Computed values

r²SCAN shifted to the HSE06 gap + spin-orbit coupling predicts that Na6Pb3P4S16 (space group R3m) has an optical absorption edge at 1 μm⁻¹ (direct transitions only) of 3.05 eV, a calculated absorption onset energy minus bandgap of 0.13 eV, an optical absorption edge at 10 μm⁻¹ (direct transitions only) of 3.44 eV, a direct optical absorption coefficient α at λ = 589 nm of 0.00 per μm and an ideal solar cell efficiency for a 0.5 μm thick absorber with direct absorption only of 4.1 %.

r²SCAN shifted to the HSE06 gap + spin-orbit coupling gives Ba4BiScTi4O15 (space group Cmmm) an optical absorption edge at 1 μm⁻¹ (direct transitions only) of 3.38 eV, a calculated absorption onset energy minus bandgap of 0.39 eV, an optical absorption edge at 10 μm⁻¹ (direct transitions only) of 3.65 eV, a direct optical absorption coefficient α at λ = 589 nm of 0.00 per μm and an ideal solar cell efficiency for a 0.5 μm thick absorber with direct absorption only of 1.5 %.

r²SCAN+U shifted to the HSE06 gap gives LaMgMnSnO$_{6}$ (space group Pc) an optical absorption edge at 1 μm⁻¹ (direct transitions only) of 3.95 eV, a calculated absorption onset energy minus bandgap of 0.95 eV, an optical absorption edge at 10 μm⁻¹ (direct transitions only) of 4.27 eV, a direct optical absorption coefficient α at λ = 589 nm of 0.00 per μm and an ideal solar cell efficiency for a 0.5 μm thick absorber with direct absorption only of 1.1 %.

r²SCAN+rVV10 shifted to the HSE06 gap predicts that CsSrBiBr6 (space group P312) has an optical absorption edge at 1 μm⁻¹ (direct transitions only) of 4.37 eV, a calculated absorption onset energy minus bandgap of 0.02 eV, an optical absorption edge at 10 μm⁻¹ (direct transitions only) of 4.54 eV, a direct optical absorption coefficient α at λ = 589 nm of 0.00 per μm and an ideal solar cell efficiency for a 0.5 μm thick absorber with direct absorption only of 0.0 %.